Calculated properties

IrAl (Pm-3m), one P atom captured by the Ir monovacancy
functional: PBEsol on rescaled r2SCAN geometries
remark: not checked against measurements; the real crystal is probably full of vacancies, unlike this ideal one; the small cell strains the interstitial, raising its energy
log10 of the vacancy concentration per host atom required to trap 50% of the P at 100 °C: -54.8
log10 of the vacancy concentration per host atom required to trap 50% of the P at 400 °C: -30.4
log10 of the vacancy concentration per host atom required to trap 50% of the P at 800 °C: -19.2